| crystal | space group | method | mean distance from Ti to its 5 nearest neighbours [Å] | mean distance from Hf to its 5 nearest neighbours [Å] |
|---|---|---|---|---|
| HfTi₂VO₈ | Cm, #8 | DFT (r2SCAN) | 1.947 | 2.027 |